## Al2GaGeLa2 in P-6m2
r2SCAN+SOC results
remark: doubtful: it includes the strain energy of another functional's geometry
E_form: -0.76 eV atom⁻¹

## Be2Cd2SSe3 in Amm2
GGA-PBEsol results
calculated smallest valence-to-conduction band gap at the same k-point: 1.464 eV